Simulation summary

L12 TiRh3 was studied in rSCAN, where its DOS within ~0.4 eV of E_F equals 0.835 states/eV per atom.

Within DFT (PBE), HfZrC2 [P4/mmm] (1 + 1 superlattice) is found to have a DOS within ~0.4 eV of E_F of 0.153 states/eV per atom.